| Crystal | Space group | System | Functional | Remark | Result |
|---|---|---|---|---|---|
| palladium telluride PdTe | R-3m | arsenic at the tellurium position (As_{Te}), 1 in every 14 substituted | SOGGA | - | DOS within ~0.4 eV of E_F 0.502 states/eV per atom |
| Mg3Rh2Zn4 intermetallic | C2/m | - | v2-sregTM | - | DOS within ~0.2 eV of E_F 0.340 states/eV per atom |
| Ag4Cu3 | I4/mmm | (001) surface, 12.6 Å film | SCAN+rVV10 | - | DOS within ~0.2 eV of E_F 0.268 states/eV per atom |
| Co2N | Pnnm | - | PBEsol+DMFT | - | maximum PM-phase persistent d-shell moment 0.307 Bohr magnetons; largest unscreened (instantaneous) d-shell local moment 1.552 Bohr magnetons; mass enhancement m*/m 1.664 |
| zirconium titanium carbide Zr6TiC7 | C2/m | - | r²SCAN | - | DOS within ~0.4 eV of E_F 0.144 states/eV per atom |
| hafnium zirconium titanium arsenide HfZrTi2As2 | I4mm | - | r²SCAN | - | enthalpy of formation -1.06 eV/atom |
| FeCoAl2 intermetallic | I41/amd | - | PBEsol+DMFT | - | maximum PM-phase persistent d-shell moment 0.467 Bohr magnetons; largest unscreened (instantaneous) d-shell local moment 1.660 Bohr magnetons |
| Nb6IrAu | Pm-3 | - | r2SCAN+SOC | - | enthalpy of formation -0.33 eV/atom |
| ThIrBi | F-43m | (110) surface, 7.2 Å film | r²SCAN | - | mean nearest-neighbour (NN) spacing 2.847 Å; film thickness (nucleus to nucleus) 5.170 Å; minimum atomic pair distance r_min 2.706 Å |
| Ca3Ag2Ga intermetallic | P4/mmm | lanthanum at the calcium position (La_{Ca}) (next to 8 Ag), 3.7% La-doped | DFT-LDA | - | DOS within ~0.4 eV of E_F 0.613 states/eV per atom |
| Sc3Ru2Ir intermetallic | P-3m1 | - | GGA-PBEsol | - | enthalpy of formation -0.70 eV/atom |
| La8P3NTe4 | R-3m | neutral vacancy on the tellurium sublattice (V_{Te}) (site 2 of 2), relative to the pure elements, supercell of 32 atoms | HSE | doubtful: it includes the strain energy of another functional's geometry | E_f 4.06 eV |
| In3P2As | P1 | Si substituting for P (site 1 of 3), 1 in 12 | optB88-vdW | doubtful: it includes the strain energy of another functional's geometry | substitutional energy 1.45 eV |
| Ti3Mo2 | R-3m | (0001) surface, 4.6 Å film | WC | - | DOS within ~0.2 eV of E_F 1.515 states/eV per atom |
| perovskite YTiO3 | - | molybdenum at the titanium position (Mo_{Ti}), 1 in every 8 substituted | PBE0-1/3 | doubtful: differences from other cells or methods may come from unequal k-meshes, smearings or other settings | maximum local spin moment 1.899 Bohr magnetons |
| silver bismuth fluoride AgBiF4 | I41md | lead at the bismuth position (Pb_{Bi}), 1 in every 4 substituted | r2SCAN+rVV10 | - | net spin magnetisation per cell 1 Bohr magnetons; maximum local spin moment 0.319 Bohr magnetons |